DFT results

compound  system  theory  remark  C_Q (e²qQ/h) of ¹⁷O [MHz]
InGaZnO<sub>4</sub> (amorphous, low density, 5.53 g/cm³)  O atom (bonded to 1 In, 1 Ga and 2 Zn; 3.74 Å from the defect) at interstitial H (charge +1; as a hydroxyl; nearest metals Ga at 2.4 Å, In at 2.7 Å, Ga at 2.8 Å, Zn at 2.9 Å and Ga at 2.9 Å)  LAK on r2SCAN geometries  such values missed their lab check; a learned potential made the glass  1.11